PBEsol ΔSCF on r²SCAN+rVV10 geometries gives an Al atom (bonded to 3 C, and to O of the surface) of intact adsorbed AlMe3 on amorphous Al₂O₃ surface with OH at an areal density of 7.2 nm⁻² (0.90 nm⁻² coverage) (remark: its lab check passed, but had no case like this; one small patch, and a learned potential made the glass; the surface is metastable, as it has a lower form; at best metastable, as a reacted form is lower; a bond of the surface opens) an Al 2p3/2 binding energy shift relative to the substrate peak of -2.03 eV.